Computed values

[hybrid DFT (HSE06)] Mg5CdO6 in C2/m: calculated band gap = 4.55 eV
[DFT (r2SCAN)] Ba2HfReN5 in P21/c: energy of formation = -1.06 eV/atom
[r²SCAN+rVV10] Zr2PtSb4 in P2_1/m: volume = 23.5 Å³/atom
[r²SCAN+U] GaV2O5 in C2/c: bulk modulus = 155 GPa
[r²SCAN+U] Fe21Al9O40 in C2: energy of formation = -2.18 eV/atom
[DFT (r2SCAN)] Li2Ru2Ge2B in Cmcm: energy of formation = -0.26 eV/atom
[hybrid DFT (HSE06)] TiMoCo2Si2 in I-42d: calculated band gap = 1.20 eV
[DFT (PBEsol)] VPdZn6 in P4/mmm: energy of formation = -0.14 eV/atom
[r²SCAN+rVV10] Zn2SnSiN4 in I-4: net moment = 0.00 μB/atom
[r²SCAN+rVV10] La4AsO2 in C2/m: volume = 24.3 Å³/atom
[r²SCAN+U] Cu2ZnMnIn2O6 in Pc: density = 5.96 g/cm³, energy above competing phases = 31 meV/atom
[hybrid DFT (HSE06)] Li13Mn4(PO4)3P4 in I-42m: largest atomic moment = 4.22 μB, magnetisation = 0.00 T, lead of parallel spins over the best other order = -336 meV per magnetic atom
[r²SCAN+U] YNi2F7 in P2_12_12_1: energy of formation = -3.09 eV/atom
[r²SCAN+U] ZnNiFeGaO5 in Pm: net moment = 0.00 μB/atom
[DFT (r2SCAN)] NaNbO3 in Pbcm: density = 3.85 g/cm³, energy above competing phases = 136 meV/atom, cohesive energy = 5.81 eV/atom; vs experiment: NaNbO3 (orthorhombic, Pbcm): density 4.55 g/cm³
[DFT (r2SCAN)] ScRuMoO6 in Cmm2, no spin: volume = 11.2 Å³/atom
[DFT (r2SCAN)] Os2SnB in Pmmn: energy of formation = 0.09 eV/atom
[hybrid DFT (HSE06)] Ba2AlSi2O7Cl in P4bm: calculated least direct gap = 6.63 eV, density = 4.39 g/cm³, energy above competing phases = 70 meV/atom
[DFT (PBEsol)] SrMg2Fe2Cu2P4 in I4mm: volume = 15.3 Å³/atom
[r²SCAN+rVV10] NiP2Se7 in P-1: calculated least direct gap = 0.74 eV
[DFT (r2SCAN)] BiSbCl8 (201) in Pnma: surface energy = 0.03 J/m2
[diffusion Monte Carlo on cohesion (with LDA's fixed nodes, against r²SCAN+rVV10)] Ba2Zr3S8 in C2/m: correction by diffusion Monte Carlo to the cohesive energy = -0.11 eV per atom
[r²SCANh] ZnAl2S4 in Pc: calculated least direct gap = 4.53 eV, density = 2.79 g/cm³, energy above competing phases = 7 meV/atom; vs experiment: ZnAl2S4 (wurtzite, P63mc): density 2.65 g/cm³
[r²SCAN+DMFT at 600 K with a fixed double counting, paramagnetic] HfRh2Sn2 in Pmmn: paramagnet's gap by DMFT = 0.0 eV, mass enhancement by DMFT = 1.08, electronic heat capacity coefficient γ by DMFT, per formula unit = 5.0 mJ/(mol K²), largest instantaneous local moment along one axis by DMFT = 1.16 μB, paramagnet's largest lasting local moment along one axis by DMFT = 0.09 μB
[the RPA on formation and cohesion (on r²SCAN's orbitals)] B2PS in P-3m1: formation energy by the RPA = -0.46 eV per atom, cohesive energy by the RPA = 4.77 eV per atom
[r²SCAN+rVV10] CdZnSnSbAsTe in P3m1: energy of formation = -0.22 eV/atom
[hybrid DFT (HSE06)] Ca3Nd3Cu3AlO12 in P4/nmm (remark: 4f levels left out): calculated band gap = 2.44 eV
[DFT (r2SCAN)] FePd2Se2 in Ibam: highest zone-centre line's slope with pressure = 3.58 cm⁻¹ per GPa, highest zone-centre line's Grüneisen parameter = 1.02, highest Raman-active line's slope with pressure = 3.58 cm⁻¹ per GPa, least Grüneisen parameter of a zone-centre line above 50 cm⁻¹ = 1.02, bulk modulus under hydrostatic pressure = 91 GPa, highest vibration at Γ, without the longitudinal shift = 321 cm⁻¹
[DFT (r2SCAN)] ZrNb3Fe8 in P3m1: largest atomic moment = 2.65 μB, magnetisation = 1.16 T, size of the spin polarisation at Fermi level = 40 %, lead of parallel spins over the best other order = 14 meV per magnetic atom
[r²SCAN+rVV10] Be4As2S in P-4m2: energy of formation = -0.45 eV/atom
[DFT (r2SCAN)] Sr2B in P6_3/mmc: energy of formation = -0.03 eV/atom
[diffusion Monte Carlo on cohesion (with LDA's fixed nodes, against r²SCAN+rVV10)] TeSeO4 in P2_1: correction by diffusion Monte Carlo to the cohesive energy = -0.29 eV per atom